Computed values

We ran optB88-vdW//rev-vdW-DF2 on Rh(CH2CHCH2)3* → Rh(CH2CHCH2)2(CH2CHCH)* + H* on Rh(100) (remark: the same calculation in rev-vdW-DF2 missed its lab check; a bond is so stretched that an adsorbate may be little more than its pieces; it probably has a faster way to split) and found that its forward activation barrier from the adsorbed reactant is 0.27 eV.

When the transfer of SiH3 from adsorbed cyclo[C(CH2CH3)(SiH3)CHCHCHCH] to the (Co,Si)-terminated (110) face of CoSi2 to leave an adsorbed EtCp ligand is calculated with optB88-vdW//rev-vdW-DF2 (remark: the same calculation in rev-vdW-DF2 missed its lab check; a lower path, on which other bonds change too, may exist; it probably has a faster way to split), the forward activation barrier from the adsorbed reactant is 1.98 eV and the transition-state energy relative to the gas-phase reactant is 0.59 eV.

We ran r2SCAN+rVV10//rev-vdW-DF2 on the loss of one H atom from adsorbed CH3CH2I to the Ir(111) surface, leaving CH3CHI* and H*, at a CH2CHCH2 precoverage of 2.9 per nm² (surface cell area 1.03 nm²) (remark: the same calculation in rev-vdW-DF2 missed its lab check on clean surfaces' barriers; the layer rearranges into a higher form than its reference, and a lower one may exist) and found that its forward activation barrier from the adsorbed reactant is 0.98 eV, its activation energy of the reverse reaction from the separately adsorbed products is 1.27 eV and its ΔE_a,app (covered − clean), with gas-phase reference states is 0.62 eV.

When the elementary step Mo((CH3)3CN)2(N(CH3)2)2(ads) → Mo(CH3C(CH2)(CH3)N)((CH3)3CN)(N(CH3)2)2(ads) + H(ads) on CH3-precovered Mo(321) (5.4 CH3 nm⁻²) (surface cell area 1.67 nm²) is calculated with rev-vdW-DF2 (remark: this method missed its lab check on clean surfaces' barriers; the layer rearranges into a higher form than its reference, and a lower one may exist; an adsorbed state may be short-lived; the search may have missed a lower arrangement of the layer), the forward activation barrier from the adsorbed reactant is 0.51 eV.

We ran r2SCAN+rVV10//rev-vdW-DF2 on the dissociation of adsorbed HCOOH into adsorbed HCOO and H on Ru(10-15) with 1.8 preadsorbed ethylbenzene molecules per nm² (1.69 nm² cell, PhEt: ethylbenzene) (remark: the same calculation in rev-vdW-DF2 missed its lab check on clean surfaces' barriers; an adsorbed state may be short-lived) and found that its forward activation barrier from the adsorbed reactant is 0.58 eV.